| Compound | System | Functional | Density of states within about 0.4 eV of the Fermi level [states/eV per atom] | Spin polarisation near the Fermi level [%] | Net spin moment of the cell [μB] | Largest spin moment on one atom [μB] |
|---|---|---|---|---|---|---|
| L21 TiCo2Al | point defect Ga_Al, 1 in 8 | GGA-PBEsol | 0.578 | 38.59 | 7.756 | 0.576 |